DFT results

Formula	Symmetry	System	Theory	Remark	Result
Ni$_5$O$_8$	C2/m	(100) face, 9.0-Å-thick slab	r2SCAN meta-GGA	not the ground state	VBM depth below vacuum 5.52 eV
Nb$_4$N$_5$	I4/m	-	AM05	-	D(E) averaged from about 0.4 eV below to about 0.4 eV above E$_F$ 0.243 states/eV per atom
SrMgGe	Pnma	(100) face, 11.6-Å-thick slab	HSE06 hybrid DFT	doubtful: it includes the strain energy of another functional's geometry	specific surface energy 1.11 J/m²
ScIn$_3$Zn$_2$N$_2$	Amm2	-	PET-MAD-S 1.6 (machine-learned potential)	doubtful: the cell and its end members may not have kept one structure	excess enthalpy over a mechanical mixture of Cmcm Sc$_2$ZnN and Cmcm In$_2$ZnN -79.57 meV atom⁻¹